{"compound": "InSiTe3", "space_group": "P-31m, no. 162", "system": "-1.6% strain applied along the [1-100] axis", "method": "r²SCAN+D3(BJ)", "average volume per atom [Å^3/atom]": 31.0}
{"compound": "Cd3S2Te", "space_group": "Imm2, no. 44", "method": "PBEsol", "average volume per atom [Å^3/atom]": 27.5}
{"compound": "Pt2HfS4Se2", "space_group": "P-3m1, no. 164", "method": "BEEF-vdW", "remark": "doubtful: it relaxed to a cell whose proportions differ from the given one's by over 8%", "average volume per atom [Å^3/atom]": 23.7}
{"compound": "Au5BiF8", "space_group": "C2/m", "method": "WC", "average volume per atom [Å^3/atom]": 15.9}